Within r²SCAN+rVV10, from the Fermi surface, Pt3C2O2 [P-31m] is found to have a ⟨ωp⟩ of 5.08 eV. LaAuGe [P63mc] was studied in r²SCAN+rVV10, from the Fermi surface, where its ⟨ωp⟩ equals 1.46 eV.